First-principles data

Calculations on the reaction N-H* + HfCp(NMe2)3 → N-Hf(NMe2)3* + CpH (HfCp(NMe2)3 = (cyclopentadienyl)tris(dimethylamido)hafnium) on NH2/H-terminated Si(100)-(2×1) (one of each per dimer, all NH2 on the same side of the dimer row) (1.18 nm² cell) with rev-vdW-DF2//r²SCAN+rVV10 (remark: r2SCAN+rVV10 missed its lab check on barriers; a higher saddle may lie on the way; crowded by its periodic images) yield a ΔE‡ (from the adsorbed state) of 1.49 eV and an ETS relative to the separated reactants of 0.82 eV.
With HSE06-D3(BJ)//r²SCAN+rVV10, we obtain for the reaction FC6H4NH2* → FC6H4NH2 at a full inhibitor layer of FC6H4NH2 (bound by FC6H4NH2 + OH* → C6H5NF* + H2O; 3.3 per nm²) on amorphous HfO2 with 6.7×10¹⁴ OH/cm² (1.19 nm² cell) (remark: r2SCAN+rVV10 missed its lab check on layers' densities and losses; one patch of a glass that a learned potential made) a heat of reaction at the DFT energy level (ΔE), to adsorbed products of -0.04 eV, a ΔE_rxn to the separated products of 1.38 eV and a gaseous product desorption energy of 1.42 eV.
With r²SCAN+rVV10, we obtain for the reaction HfCp(OMe)3 → Hf(OMe)3* + C5H5* (HfCp(OMe)3 = (cyclopentadienyl)trimethoxohafnium) at a full inhibitor layer of butanethiol (bound by BuSH → C4H9S* + ½ H2; 6.1 per nm²) on bare Cu(111) (1.48 nm² cell) (remark: not checked against measurements; a structure isn't fully relaxed; a surface atom is drawn up, over an unknown barrier; from a constrained structure, not a true saddle; its electronic state is in doubt) an ETS relative to the separated reactants of 4.16 eV, a ΔE‡ (from the adsorbed state) of 4.58 eV and a change in transition-state energy due to the inhibitor (inhibited − uninhibited, most favorable site on each) of 4.73 eV.
With transition-state theory on r²SCAN+rVV10, we obtain for dicarbonyl(cyclopentadienyl)(ethyl)ruthenium adsorbed on a full inhibitor layer of bis(dimethylamino)dimethylsilane (bound by SiMe2(NMe2)2 + H* → SiC4H12N* + C2H7N; 2.1 per nm²), less one molecule per cell, on amorphous SiO2 with 4.1 OH per nm² (1.45 nm² cell, gas at 10 Pa) (remark: not checked against measurements; one patch of a glass that a learned potential made; the reference layer relaxed to a lower form; the slab has a lower form; with estimated vibrations) a common logarithm of the fraction of sites occupied by the intact molecule at equilibrium at 250 °C, disregarding reactions of -7.4.
Calculations on the reaction [C4H9S]* + MoO2Cl2 → Cl* + [C4H9S]MoO2Cl at a full inhibitor layer of butanethiol (bound by BuSH → C4H9S* + ½ H2; 5.7 per nm²) on (2×2)-O/Ru(0001) with 1/4 ML of O at hcp sites (1.76 nm² cell) with optB88-vdW//r²SCAN+rVV10 (remark: not checked against measurements; from a constrained structure, not a true saddle; the top may be a constrained point on the way into the layer) yield an ETS relative to the separated reactants of 1.89 eV.
With transition-state theory on rev-vdW-DF2//r²SCAN+rVV10, we obtain for MoCl5 adsorbed on a full inhibitor layer of (dimethylamino)trimethylsilane (bound by SiMe3(NMe2) → SiC5H14N* + ½ H2; 1.9 per nm²), less one molecule per cell, on pristine Ir(111) (1.59 nm² cell, gas at 10 Pa) (remark: not checked against measurements; with estimated vibrations) a common logarithm of the fraction of sites occupied by the intact molecule at equilibrium at 400 °C, disregarding reactions of 0.0.
Calculations on the reaction [C4H9O3P]H* + MoCl5 → [C4H9O3P]MoCl4* + HCl at a full inhibitor layer of butylphosphonic acid (bound by BuPO3H2 → PC4H10O3* + ½ H2; 5.2 per nm²) on clean distorted cubic-phase TaN(100) (1.54 nm² cell) with rev-vdW-DF2//r²SCAN+rVV10 (remark: not checked against measurements; the ideal slab's distortion is peculiar to this cell) yield an ETS relative to the separated reactants of 1.39 eV, a reaction energy from the separated reactants to the adsorbed products of 1.38 eV and a reaction energy including product desorption, relative to the separated reactants of 0.49 eV.
Calculations on the reaction Hf(NMe2)4 → Hf(NMe2)3* + NMe2* (Hf(NMe2)4 = tetrakis(dimethylamido)hafnium) at a full inhibitor layer of pyridine (bound by pyridine → C5H4N* + ½ H2; 4.2 per nm²) on pristine Pt(111) (1.67 nm² cell) with optB88-vdW//r²SCAN+rVV10 (remark: not checked against measurements; from a constrained structure, not a true saddle) yield an ETS relative to the separated reactants of 2.59 eV, a ΔE‡ (from the adsorbed state) of 3.46 eV and a change in transition-state energy due to the inhibitor (inhibited − uninhibited, most favorable site on each) of 5.26 eV.
Calculations on HfCl4 adsorbed on a full inhibitor layer of octylphosphonic acid (bound by OctPO3H2 + NH2* → PC8H18O3* + NH3; 4.3 per nm²), less one molecule per cell, on a-Si3N4 with an areal density of 4.3 per nm² for NH2 and 4.3 per nm² for NH (1.16 nm² cell, gas at 10 Pa) with transition-state theory on ωB97M-V//r²SCAN+rVV10 (remark: not checked against measurements; one patch of a glass that a learned potential made; the reference layer relaxed to a lower form; the slab has a lower form; with estimated vibrations) yield a common logarithm of the fraction of sites occupied by the intact molecule at equilibrium at 250 °C, disregarding reactions of -9.4.
Calculations on the reaction CCTBA → Co2(CO)6* + C6H10* (CCTBA = dicobalt hexacarbonyl tert-butylacetylene) at a full inhibitor layer of aniline (bound by aniline → C6H6N* + ½ H2; 4.5 per nm²) on bare TiN(100) (1.78 nm² cell, gas at 10 Pa) with transition-state theory on optB88-vdW//r²SCAN+rVV10 (remark: not checked against measurements; a surface atom is drawn up, over an unknown barrier; from a constrained structure, not a true saddle; its electronic state is in doubt; the inhibitors move aside, over an unknown barrier; with estimated vibrations) yield a common logarithm of the forward reaction rate coefficient (per second, from the adsorbed state) at 250 °C of -38.9.
Calculations on the reaction RuCpEt(CO)2 → C9H9O2Ru* + H* (by C-H scission; RuCpEt(CO)2 = dicarbonyl(cyclopentadienyl)(ethyl)ruthenium) on model ruthenium native oxide, disordered RuO2 on Ru(0001), OH density 3.8 per nm² (1.57 nm² cell, gas at 10 Pa) with transition-state theory on r²SCAN+rVV10 (remark: this method missed its lab check on sticking probabilities; one patch of a glass that a learned potential made) yield an Arrhenius activation energy of the reaction from the adsorbed state at 250 °C of 0.70 eV, a log10 of the attempt frequency for reaction from the adsorbed state in s⁻¹ at 250 °C of 13.1, a common logarithm of the forward reaction rate coefficient (per second, from the adsorbed state) at 250 °C of 6.3, a log10(k_−1/s⁻¹) for the reverse step at 250 °C of 1.4 and a log₁₀ of the forward reaction rate per surface site (s⁻¹) at 250 °C, back reaction ignored of 2.2.
Calculations on bis(ethylbenzene)molybdenum adsorbed on amorphous InGaZnO4 with 6.9×10¹⁴ OH/cm² (1.16 nm² cell) with r²SCAN+rVV10 (remark: an electron probably moves on adsorption; one patch of a glass that a learned potential made; the slab has a lower form) yield a difference in cell dipole moment, after minus before adsorption (positive if its positive end points outward) of 0.60 e Å, a zero-point energy (ZPE) contribution to the adsorption energy of 0.05 eV and a harmonic adsorption entropy at 250 °C and 1 bar of -197 J/(mol K).
With transition-state theory on r²SCAN+rVV10, we obtain for tricarbonyl(trimethylenemethane)ruthenium adsorbed on a full inhibitor layer of (dimethylamino)trimethylsilane (bound by SiMe3(NMe2) + H* → SiC3H9* + C2H7N; 2.3 per nm²) on hydroxylated rutile SnO2(110) (4.7 terminal and 4.7 bridging OH per nm²) (1.29 nm² cell, gas at 10 Pa) (remark: not checked against measurements; sensitive to the slab's thickness; with estimated vibrations) a common logarithm of the fraction of sites occupied by the intact molecule at equilibrium at 250 °C, disregarding reactions of -10.6.
Calculations on the reaction C5H15N2Si* → CH3* + C4H12N2Si* at a full inhibitor layer of tris(dimethylamino)(methyl)silane (bound by SiMe(NMe2)3 → SiC5H15N2* + C2H6N*; 1.3 per nm²) on pristine W(110) (1.48 nm² cell) with transition-state theory on rev-vdW-DF2//r²SCAN+rVV10 (remark: r2SCAN+rVV10 missed its lab check on layers' densities and losses; a higher saddle may lie on the way; with estimated vibrations) yield a kB T² d ln k_fwd/dT at 250 °C of 1.10 eV, a log10 of the forward reaction rate constant in s⁻¹, T = 250 °C of 2.3 and a log₁₀ of the forward reaction rate per surface site (s⁻¹) at 250 °C, back reaction ignored of 2.3.
With r²SCAN+rVV10, we obtain for the reaction Ge-H* + GeCl4 → Ge-Cl* + GeHCl3 on (2×1)-reconstructed Si0.5Ge0.5(100) with each dimer atom capped by one H (1.22 nm² cell) (remark: not checked against measurements; one random arrangement of the alloy) a reaction energy from the separated reactants to the adsorbed products of -0.55 eV, a reaction energy including product desorption, relative to the separated reactants of -0.24 eV and a gaseous product desorption energy of 0.31 eV.
Calculations on the reaction MoH(C5H5)2* + H2 → MoH2(C5H5)2* + H* (with that H on an atom that held the fragment, and then MoC10H12 leaves to the gas) on amorphous Ta2O5 carrying chemisorbed O-MoH(C5H5)2* (from MoCp2H2 + O-H*, H2 eliminated), 4.7 OH per nm² (1.27 nm² cell) with rev-vdW-DF2//r²SCAN+rVV10 (remark: not checked against measurements; a lower path may exist; one patch of a glass that a learned potential made; the precursor's own reaction is doubtful; the slab has a lower form) yield a ΔE‡ (from the adsorbed state) of 1.15 eV and an ETS relative to the separated reactants of 1.09 eV.